Simulation summary

| Compound | Space group | Case | Theory | Result |
|---|---|---|---|---|
| RbNb2O5 | Cmmm | -1.5% biaxial strain in the (001) plane | r²SCAN | volume per atom 12 Å³/atom |
| Ni3FeSi4 | R3 | - | GGA-PBEsol | E_form -0.6 eV per atom |
| BeHgS2 | P4/mmm | - | PET-MAD-S 1.6 (machine-learned potential) | polycrystalline shear modulus in the Voigt-Reuss-Hill approximation 36.85 GPa; modulus of elasticity (Hill average) 96.81 GPa; elastic stiffness c11 142.2 GPa; elastic stiffness c12 51.62 GPa; elastic stiffness c13 62.31 GPa; elastic stiffness c33 143.6 GPa |
| Sc2AlN3 | Immm | under biaxial strain of -1.5% in the (001) plane | r2SCAN+rVV10 | volume per atom 10 Å³/atom |